DFT results

In2Al5AsSb4P2 (space group Cm), -1% uniaxial strain along [100]; PBEsol; longest distance from P to its first shell of neighbours 2.582 Å; mean transverse strain 0.330 %